DFT results

HSE06+D3 predicts that LaSnTe$_{3}$ (lanthanum tin telluride) (space group P-31m) has a theoretical E$_{g}$^dir of 1.119 eV.
DFT-PBEsol gives Cu$_{2}$MoO$_{4}$ (copper molybdenum oxide) (space group C2/c) a cell volume per atom of 14.1 Å3/atom.
DFT (r2SCAN) predicts that Ga$_{2}$AlB$_{2}$As$_{5}$ (space group Imm2) has a cell volume per atom of 18.8 Å3/atom.
hybrid DFT (HSE06) predicts that Nb$_{2}$Co$_{2}$SiGe (space group P-4m2) (+2.4% uniaxial strain parallel to [001]) has a lattice parameter a of 3.936 angstrom, a c of 5.735 angstrom, a mass density of 7.560 g cm⁻³, a mean nearest-neighbor separation of 2.429 angstrom, a minimum first-shell coordination distance d$_{min}$ of Co of 2.418 angstrom and a maximum distance from Co to its first-shell neighbors of 2.451 angstrom.
DFT-PBEsol predicts that PdTe$_{5}$ (palladium telluride) (space group C2/m) (remark: doubtful: it relaxed to a cell whose proportions differ from the given one's by over 8%) has a DOS within ~0.2 eV of E$_{F}$ of 0.286 states/eV per atom.
PET-MAD-S 1.6 (machine-learned potential) predicts that Sr$_{2}$Pd$_{4}$As$_{3}$Bi (space group P-4m2) has a bulk modulus K of 87 GPa.
DFT (r2SCAN) predicts that LaInHgTe3 (space group Cmcm) has a m$_{e}$* of 0.38 m₀.
DFT (r2SCAN) gives intermetallic TaVCo$_{2}$ (space group P2$_{1}$/m) (external pressure of 12 GPa) a DOS within ~0.2 eV of E$_{F}$ of 0.787 states/eV per atom.
DFT (r2SCAN) gives Sc$_{3}$P$_{2}$Bi (space group P6$_{3}$/mmc) (-3% uniaxial strain parallel to [0001]) a lattice parameter a of 3.870 angstrom, a c of 19.48 angstrom, a mass density of 5.335 g cm⁻³, a mean nearest-neighbor separation of 2.694 angstrom, a minimum first-shell coordination distance d$_{min}$ of Sc of 2.617 angstrom and a maximum distance from Sc to its first-shell neighbors of 2.690 angstrom.
r2SCAN+D3(BJ) predicts that PtNb$_{2}$S$_{4}$Se$_{2}$ (space group C2/m) (+1.2% biaxial strain parallel to (010)) has a DOS within ~0.2 eV of E$_{F}$ of 0.171 states/eV per atom, an energy difference ΔE with respect to the unstrained lattice of 2.194 meV atom⁻¹ and a mean in-plane normal stress in the tension-positive convention of 1.392 GPa.
DFT (r2SCAN) gives TiCoRhSi (space group Cmmm) (-1% biaxial strain in the (001) plane) a lattice parameter a of 5.435 angstrom, a lattice parameter b of 6.630 angstrom, a c of 11.04 angstrom, a mass density of 7.938 g cm⁻³, a mean nearest-neighbor separation of 2.535 angstrom and a minimum first-shell coordination distance d$_{min}$ of Ti of 2.499 angstrom.
GFN1-xTB (tight binding) gives intermetallic Nb$_{10}$Mo (space group C2/m) (external pressure of 8 GPa) a cell volume per atom of 17.6 Å3/atom.
EAM (force field) predicts that intermetallic PdCuAu$_{6}$ (space group I4/mmm) has a lowest zone-centre optic mode frequency (negative when imaginary) of 61.01 cm^-1.
DFT (LDA) predicts that C$_{8}$H$_{26}$Al$_{2}$N$_{4}$ (space group P-1) (remark: doubtful: it includes the strain energy of another functional's geometry) has a formation energy per atom of -0.30 eV per atom.
rSCAN gives Ni2In-type MnFeGe (space group P6$_{3}$/mmc) a total magnetic moment per atom of 1.94 μB per atom.
r2SCANh predicts that In$_{5}$AlAs$_{4}$Sb$_{2}$ (space group P3m1) has a theoretical E$_{g}$^dir of 0.260 eV.
PET-OMAD-S (machine-learned potential) predicts that Ti6TlInN2 (space group P4/mmm) has a formation energy per atom of -0.96 eV per atom.
MACE-MPA-0 (machine-learned potential) gives Co$_{2}$Ni$_{2}$GeSi (space group P4/mmm) a cell volume per atom of 12.9 Å3/atom.
hybrid DFT (HSE06) predicts that Cs$_{2}$PdF$_{3}$Br (space group Amm2) has a theoretical bandgap of 3.45 eV.
hybrid DFT (HSE06) predicts that Mo2O2ICl7 (space group P1) (at 2 GPa) has a m$_{e}$* of 1.36 m₀.
PBEsol+DMFT gives TiZrVTe$_{6}$ (titanium zirconium vanadium telluride) (space group Cm) (+1.6% biaxial strain parallel to (001)) a largest paramagnetic-state d-shell local moment at long times of 1.851 μ_B, a largest instantaneous d-shell moment m$_{inst}$ of 2.442 μ_B and a quasiparticle mass enhancement of 2.537.
DFT (r2SCAN) predicts that intermetallic HfRhPb (space group Pnma) (+1.5% uniaxial strain parallel to [100]) has a DOS within ~0.4 eV of E$_{F}$ of 0.533 states/eV per atom, an energy difference ΔE with respect to the unstrained lattice of 0.963 meV atom⁻¹ and a σ (uniaxial, tension positive) of 1.043 GPa.
MS-PBEl gives MgHgSn$_{2}$P$_{4}$ (magnesium mercury tin phosphide) (space group I-4) a m$_{e}$* of 0.08 m₀.
DFT-PBEsol predicts that Cu$_{2}$ZnPbS$_{2}$Se$_{2}$ (space group Fmm2) has a lowest zone-centre optic mode frequency (negative when imaginary) of 57.99 cm^-1.